Pb4SSeTe2 (space group R-3m), neutral Te-on-Pb antisite (next to 3 Se and 3 Te), 32-atom cell, from the pure elements by DFT-PBEsol => formation energy 1.91 eV
Ru2AgAu3O10 (space group Pmm2) by rev-vdW-DF2 (remark: doubtful: the cell and its end members may not have kept one structure) => energy of mixing from RuAg2O5 and RuAu2O5 in the I4mm structure -20.94 meV/atom
LiNbO3-type magnesium titanate by optPBE-vdW => calculated widest gap near the Fermi level 3.368 eV, calculated gap between filled and empty levels 3.368 eV [measured: MgTiO3 (R-3): band gap 3.7 eV (298 K)]
Pt4PdNi5 (space group P4/mmm), (101) slab, slab thickness = 10.6 Å by DFT-r2SCAN => net magnetic moment 0.65 μB per atom
InGa4Al3Se8 (space group P3m1), Si_Al center (site 1 of 3), 1 out of 12 by r2SCAN+D3(BJ) (remark: doubtful: the moment doesn't fit the electron count, so bands are partly filled on this k-mesh) => net spin moment of the cell 0.778 μB, largest spin moment on one atom 0.144 μB
Ag2CuIn4 (space group C2/m) by DFT-PBEsol => volume 20.6 Å³ per atom
RuPt14Pd (space group P4/mmm), neutral Ru_Pt center (site 1 of 5), 32-atom supercell, elemental reference states by DFT-PBEsol => formation energy 0.04 eV
Mo3Co2PtAl2 (space group Pm) by DFT (LDA) => density of states within about 0.4 eV of the Fermi level 0.937 states/eV per atom
LaInPo2 (space group Amm2) by DFT-HSE06 => volume 33.3 Å³ per atom
Pt6AuGa (space group P4/mmm), neutral V_Pt center (next to 4 Au and 8 Pt), 32-atom simulation cell by DFT-r2SCAN => mean outward shift of the defect site's first shell of neighbours -0.049 Å, largest shift of a host atom 0.147 Å
Pt4Ag (space group I4/m), (110) slab, slab thickness = 13.3 Å by vdW-DF3-opt2 (remark: doubtful: it includes the strain energy of another functional's geometry) => surface energy 2.49 J/m²
Sc4Rh2CoPd (space group R-3m), neutral Co_Pd center, 32-atom simulation cell by DFT-r2SCAN => mean outward shift of the defect site's first shell of neighbours -0.032 Å, largest shift of a host atom 0.057 Å
FePt3Ga (space group C2/c), (001) surface, 6.6 Å film by PBEsol+DMFT => calculated band gap 0.00 eV
NaGaSi (space group P63/mmc) by DFT-PBEsol => calculated band gap 0.27 eV
MgFe4Sn6 (space group I-42m), (100) slab, slab thickness = 9.8 Å by HISS (remark: doubtful: it includes the strain energy of another functional's geometry) => surface energy 0.73 J/m²
VNi2Ru2Si3 (space group P-4m2) by DFT-PBEsol => volume 12.0 Å³ per atom